Calculated properties

RbIrSe2 (R3m), on the lattice of KIrSe2; HSE; calculated electronic band gap: 2.00 eV
CsBe<sub>4</sub>P<sub>3</sub> (P4/mmm, #123), pressure: 4 GPa; HSE; calculated electronic band gap: 1.29 eV
CrNi<sub>3</sub>Zn<sub>2</sub> (P4/mmm, #123), lattice parameters set to MoNi<sub>3</sub>Zn<sub>2</sub> values; mBEEF; calculated electronic band gap: 0.00 eV
TaNbSi4 (Cm); HISS; calculated electronic band gap: 0.00 eV
Ag<sub>2</sub>Cu<sub>5</sub>Al (I4/mmm, #139); HSE; calculated electronic band gap: 0.00 eV
Mg<sub>2</sub>ZnCd<sub>2</sub>S<sub>2</sub>Te<sub>3</sub> (Cm, #8); HSE; calculated electronic band gap: 1.68 eV
YHSe<sub>2</sub> (Pmn2<sub>1</sub>, #31); r2SCAN+D3(BJ); calculated electronic band gap: 1.98 eV
V4NbB4 (I4/m), on the lattice of V4NbC4; WC; calculated electronic band gap: 0.00 eV
lithium zinc bromide (Li<sub>2</sub>ZnBr<sub>4</sub>) (P-42m, #111); LDA; calculated electronic band gap: 3.45 eV
ordered Al<sub>0.5</sub>In<sub>0.5</sub>Pt (Pmm2, #25); HSE; calculated electronic band gap: 0.00 eV
TiVGe (Pmm2, #25); HSE; calculated electronic band gap: 0.00 eV
InGa<sub>2</sub>AlP<sub>4</sub> (Cm, #8); GGA-PBEsol; calculated electronic band gap: 1.37 eV